An N atom (bonded to O, and to Ru of the surface) of intact adsorbed NO on clean (110)-oriented RuAl surface (adsorption density 1.00 nm⁻²) was studied in PBEsol ΔSCF on r²SCAN+rVV10 geometries (remark: its lab check passed, but had no case like this; at best metastable, as a reacted form is lower), where its binding energy of the N 1s photoemission line (zero at the Fermi level, calibrated using one measured line) equals 400.44 eV. A surface N atom (bonded to 3 Si; 1.2 Å below the surface's top heavy atom; one of 3 alike) of β-Si<sub>3</sub>N<sub>4</sub> (0001) with surface densities of 6.0 nm⁻² for OH and 6.0 nm⁻² for NH was studied in PBEsol ΔSCF on r²SCAN+rVV10 geometries (remark: its lab check passed, but had no case like this; the surface is metastable, as it has a lower form), where its binding energy E<sub>b</sub> of the nitrogen 1s level with respect to the vacuum level on a scale anchored to one measured peak equals 403.10 eV and its binding energy offset of the nitrogen 1s photoemission peak from the substrate's own peak equals 0.18 eV.